Simulation summary

InGaZnO4 (amorphous), O atom (bonded to 2 Ga and 1 Zn; 3.87 Å from the defect) at interstitial H (charge +1; as a hydroxyl; nearest metals Zn at 2.4 Å, In at 2.7 Å, In at 2.9 Å, Zn at 2.9 Å and In at 2.9 Å); HSE06 on r²SCAN geometries (remark: such values missed their lab check; a learned potential made the glass; includes a lasting rearrangement of the glass); quadrupole coupling C_Q of ¹⁷O 4.45 MHz